Calculated properties

Calculations on the reaction Ir(acac)(CO)2* → Ir(CO)2* + acac* on Ir(111) precovered with 7.4 Si per nm² (1.61 nm² cell, acac: acetylacetonate) with optB88-vdW//rev-vdW-DF2 (remark: the same calculation in rev-vdW-DF2 missed its lab check on clean surfaces' barriers) yield an energy barrier for the surface reaction from the adsorbed initial state of 0.47 eV, an energy of the activated complex relative to the reactant in the gas phase of -1.57 eV and a ΔΔE_TS (covered − clean, each vs. gas phase) of 0.22 eV.

With LAK on r2SCAN geometries, we obtain for an O atom (bonded to 3 In and 1 Zn; 3.84 Å from the defect) at interstitial H (charge -1; as H on metal; nearest metals In at 1.8 Å, Zn at 2.1 Å, In at 2.6 Å, Zn at 2.8 Å and In at 3.0 Å) in amorphous In-Ga-Zn oxide (In:Ga:Zn = 4:1:1) (remark: such values missed their lab check; a learned potential made the glass; usually not the lowest form at this charge) a ¹⁷O quadrupole coupling C_Q (eQV_zz/h) of -1.88 MHz.

With optB88-vdW//rev-vdW-DF2, we obtain for the reaction Ni(NO)* → Ni* + NO* on Ni(111) (remark: the same calculation in rev-vdW-DF2 missed its lab check; a ligand is bound by another atom than usual) an energy barrier for the surface reaction from the adsorbed initial state of 0.18 eV.

Calculations on H2 adsorbed on bare θ-TaN(0001), ending in Ta (coverage 1.12 per nm², reacted: split into 2 × H (on Ta), 1 H-H bond opened) with r2SCAN+rVV10 (remark: the surface is metastable, as it has a lower form) yield a Σq_Bader over the original adsorbate atoms of -1.33 e and an adsorption-induced work function change of -0.05 eV.

With rev-vdW-DF2//r2SCAN+rVV10, we obtain for the reaction Y* + 3 F* + C2H6(g) → Y vacancy + YF2(C2H5)(g) + HF(g) at a top Y atom (originally bonded to 8 F) on (010) YF3 surface (1.66 nm² cell) (remark: r2SCAN+rVV10 missed its lab check on which materials etch) a ΔE_overall per atom removed of 8.24 eV.

With PBE0-D3(BJ) on r2SCAN+rVV10 geometries, we obtain for one Ne atom in SiCO glass without hydrogen (carbon content 9 at.%, represented by Si42C10O64) (at one cell's lowest site, centred 3.03 Å from the nearest atom of the undisturbed glass, closest contact Ne to O 3.04 Å) (remark: not checked against measurements; the glass is a bond-switching model) an E_sol (vs. free gas, < 0 if bound) of -0.08 eV.

With r²SCAN, we obtain for an O atom (bonded to 4 In; 3.33 Å from the defect) at interstitial H (charge -1; as H on metal; nearest metals In at 1.7 Å, In at 2.0 Å, In at 3.0 Å, In at 3.1 Å and In at 3.1 Å) in amorphous In2O3 (remark: such values missed their lab check; a learned potential made the glass; usually not the lowest form at this charge; includes a lasting rearrangement of the glass) a ¹⁷O quadrupole coupling C_Q (eQV_zz/h) of -3.57 MHz and an asymmetry ηQ of the quadrupole coupling tensor of 0.63.

Calculations on gaseous Ni(OH) (name: hydroxonickel) with CCSD(T)//ωB97X-D3(BJ) (remark: not checked against measurements; a ground state's spin is unsure; spin-contaminated) yield an anion VDE of 1.23 eV.